DFT results

Crystal  Space group  Functional  Atomic volume [Å^3/atom]
RhKCs2F6  Fm-3m  PET-MAD-S 1.6+D3(BJ) (machine-learned potential)  18.3